According to optB88-vdW, Sr3GeN3 [R-3] has an E_f of -1.10 eV/atom.

At the LDA level, IrLaP [I41md] shows an E_f of -1.21 eV/atom.

According to HSE06, PbMn2O6 [P-31m] (remark: not the ground state) has an E_f of -1.36 eV/atom.

According to r2SCAN+SOC, In5N2PSbAs [Cm] (remark: doubtful: it includes the strain energy of another functional's geometry) has an E_f of -0.05 eV/atom.

Experiment gives WY6O12 (R-3) a formation enthalpy of -6694 kJ/mol. At the r2SCAN+D3(BJ) level, WY6O12 [R-3] shows an E_f of -3.68 eV/atom.

At the LAK level, Al3In3P2Sb4 [P3m1] (remark: doubtful: it includes the strain energy of another functional's geometry) shows an E_f of -0.29 eV/atom.

At the BEEF-vdW level, Y4O4I3Br [Cm] shows an E_f of -2.93 eV/atom.

According to r2SCAN+SOC, MgK2Te2 [Ibam] has an E_f of -1.24 eV/atom.

At the PBEsol level, LaNi3Zn2 [P6/mmm] shows an E_f of -0.35 eV/atom.

According to optB88-vdW, RuVTiC [P-3m1] (remark: doubtful: it includes the strain energy of another functional's geometry) has an E_f of -0.55 eV/atom.

At the PBEsol level, SnCaP2O8 [C2/m] shows an E_f of -2.41 eV/atom.

At the HSE06 level, BiSAt [P21/m] shows an E_f of -0.56 eV/atom.

At the PET-OMAD-S (machine-learned potential) level, BaCaCu [I4mm] shows an E_f of 0.06 eV/atom.

At the PET-OMAD-S (machine-learned potential) level, Hg4Cd4S7Se [P3m1] shows an E_f of -0.40 eV/atom.

At the HSE06 level, ZrLiRbF6 [P312] shows an E_f of -3.57 eV/atom.

According to rev-vdW-DF2, AuLaSb [P3m1] has an E_f of -0.93 eV/atom.

According to PBEsol, Ni2AuPtSi2 [P3m1] has an E_f of -0.36 eV/atom.

According to r2SCAN, SnFeMnTa [F-43m] has an E_f of 0.08 eV/atom.

According to rMS-RPBEl, Sc3MgO [Pmmm] has an E_f of -1.13 eV/atom.

At the LDA level, CuTi3 [P4/mmm] (remark: doubtful: it includes the strain energy of another functional's geometry) shows an E_f of -0.05 eV/atom.

According to r2SCAN, ordered Hf0.75Zr0.25Se2 [P2/m] has an E_f of -1.43 eV/atom.

According to HSE06+D3(BJ), ZrHf2SSe5 [P3m1] has an E_f of -1.60 eV/atom.

At the SevenNet-0 (machine-learned potential) level, Al7MgBa2 [P-4m2] shows an E_f of -0.23 eV/atom.

According to PBEsol+D3(BJ), Al3GaAs2Sb2 [Cm] has an E_f of -0.16 eV/atom.

According to AM05, TiZrCa2O6 [C2/m] (remark: doubtful: it includes the strain energy of another functional's geometry) has an E_f of -3.31 eV/atom.

At the PBEsol level, Al2MoTi2 [C2/m] shows an E_f of -0.30 eV/atom.

According to r2SCAN+D3(BJ)-ATM, AuBa4 [Pm-3m] has an E_f of -0.32 eV/atom.

According to r2SCAN, AuCa2Sr [P4mm] has an E_f of -0.41 eV/atom.

According to optB86b-vdW, Sn3GeS6Se2 [P3m1] (remark: doubtful: it includes the strain energy of another functional's geometry) has an E_f of -0.42 eV/atom.

According to PET-OMAD-S (machine-learned potential), Zn4P2IBr [I-4] has an E_f of -0.42 eV/atom.

At the PBEsol level, Ga2InBN4 [R3m] (remark: doubtful: two programs disagree under PBEsol) shows an E_f of -0.24 eV/atom.

As measured, HgS (phase not stated) has a formation enthalpy of -13.9 kcal/mol (298 K). According to PBEsol+D3(BJ), HgS [P42/mnm] has an E_f of -0.22 eV/atom.